DFT results

Compound, Symmetry, System, Theory, Remark, Result
alpha-Al2O3, R-3c, "Ge on Al's site, charge +1, no free-carrier scattering, 1e20 defects/cm³, averaged over directions", PBEsol (partly with r²SCAN force constants) + T-matrix and Boltzmann transport, the same calculation in r2SCAN missed its lab check on dopants that give free carriers, lattice thermal conductivity at 300 K with defect scattering from the mass difference only 31.6 W/m·K
"initially bare Ru(0001), after adsorbing 7.9 F per nm²", -, "reaction F(g) → F(surface), 0.76 nm² cell", r²SCAN+rVV10, this method missed its lab check, "cumulative average reaction energy up to this coverage, starting from zero -4.13 eV"
amorphous SiO2 with 4.1 OH/nm², -, "reaction [C2H2N3]* + MoCl5 → Cl* + [C2H2N3]MoCl4 at a full inhibitor layer of 1,2,4-triazole (bound by triazole + OH* → C2H2N3* + H2O; 3.4 per nm²), 1.45 nm² slab cell, gas phase at 10 Pa", transition-state theory on HSE06-D3(BJ)//r²SCAN+rVV10, not checked against measurements; one patch of a glass that a learned potential made; the slab has a lower form; with estimated vibrations, "Arrhenius Ea of the reaction from the adsorbed state at 400 °C 1.32 eV; log10 of the surface reaction rate constant relative to the adsorbed state, k in s⁻¹, T = 400 °C 3.4; log10 of the reverse rate constant in s⁻¹ at 400 °C 10.1; log10 of the reaction probability per surface collision at 400 °C -4.4"
amorphous InGaZnO4 (cooled at 3 K/ps), -, "O atom (bonded to 2 In and 1 Zn; 3.84 Å from the defect) at an O vacancy (charge +2; the missing O was bonded to 2 In and 1 Zn; nearest metals In at 2.2 Å, Zn at 2.5 Å, Ga at 2.9 Å, In at 3.4 Å and Zn at 3.5 Å)", r2SCAN, such values missed their lab check; a learned potential made the glass, C_Q (e²qQ/h) of ¹⁷O 5.51 MHz; asymmetry ηQ of the quadrupole coupling tensor 0.38
beta-silicon nitride, -, "Y(Si) defect, charge 0, spin 1/2, about Cs symmetry, nucleus: Si with 4 N at 1.65 to 1.78 Å, 3.72 Å from the atom with the most spin, mean of 2 alike", HSE06, -, ∫(ρ↑ − ρ↓) dV over the atom's Voronoi cell 0.000 electrons; local p-channel spin population (PAW-sphere projection) -0.001 electrons; d contribution to the site's PAW-sphere spin magnetisation 0.001 electrons
ion-pair production in the gas phase (e + ZrF3(NH2) → ZrF3⁺ + NH2⁻ + e), -, -, ωB97M-V//ωB97X-D3(BJ), not checked against measurements, 0 K thermochemical threshold energy 11.57 eV
"NH2/OH/NH-terminated amorphous Si2N2O (1.7, 3.4 and 3.4 groups/nm², respectively)", -, "reaction O-H* + Ge2H6 → O-GeH3* + GeH4, A = 1.18 nm² per cell", optB88-vdW//r²SCAN+rVV10, not checked against measurements; its edge-sharing tetrahedra may be unusually reactive; one patch of a glass that a learned potential made; the slab has a lower form, "ΔE, separated reactants → adsorbed products -0.40 eV; overall reaction energy, separated reactants to separated products -0.07 eV; E_des of the gaseous product 0.33 eV"
"pyridine adsorbed on hydroxylated β-Ga2O3(010), with 5.8 terminal OH and 5.8 bridging OH per nm²", -, "molecular adsorption, coverage 0.73 nm⁻²", r²SCAN+rVV10, -, length of the shortest adsorbate-to-surface N-Ga bond 2.18 angstrom; maximum adsorption-induced C–N bond length change 0.010 angstrom
gaseous BH2(SiMe3), -, name: (trimethylsilyl)borane, ωB97M-V//ωB97X-D3(BJ), -, cation relaxation energy (E_rearranged − E_neutral geometry) -1.49 eV; energy of the optimised anion relative to the vertically formed anion -0.21 eV
LiRhIn2 intermetallic, "Fm-3m, No. 225", -, TASK, not checked against measurements, spin-summed Fermi surface area 32.3 Å⁻²; vF (Fermi-surface average) 10.7 ×10⁵ m/s; DOS at EF 0.325 states/(eV atom)
clean W(110) surface, -, "reaction WCl5 → WCl4* + Cl*, A = 1.13 nm² per cell", optB88-vdW//r²SCAN+rVV10, not checked against measurements, "ΔE, separated reactants → adsorbed products -5.53 eV"
zinc-blende SiGe, F-43m, "interstitial Si, an ordered alloy, charge 0, atom: Ge with 4 Si at 2.39 to 2.58 Å and 1 Ge at 2.63 Å, bonded to the defect's own Ge", r²SCAN ΔSCF, such values missed their lab check; one k-point can split like atoms by about 0.3 eV, Ge 2p core-level shift (CLS) referenced to the ideal bulk crystal 0.26 eV; initial-state Ge 2p binding-energy shift with respect to the pristine crystal 0.38 eV; final-state contribution to the Ge 2p core-level shift relative to the perfect crystal -0.12 eV